First-principles data

elementary step SiH2Cl2* → SiH2Cl* + Cl* on the Co/Si-terminated CoSi(100) surface precovered by 1.3 iPr-amd nm⁻², 1.56 nm² cell, iPr-amd: N,N'-diisopropylacetamidinate by harmonic transition-state theory on optB88-vdW//rev-vdW-DF2 (remark: the same calculation in rev-vdW-DF2 missed its lab check on clean surfaces' barriers; the barrier may be too high, as the path starts above the reactants' lowest state) → log10 of the reverse reaction rate per site in s⁻¹ at unit coverages and 300 °C 4.6, log10 of the reactive sticking coefficient at 300 °C, neglecting site blocking by the layer 0.0